First-principles data

SevenNet-l3i5+D3(BJ) (machine-learned potential) gives monoclinic In4TeSeS2 (Cm, no. 8) a lowest Γ-point phonon frequency excluding acoustic modes (imaginary reported as negative) of 33.05 1/cm.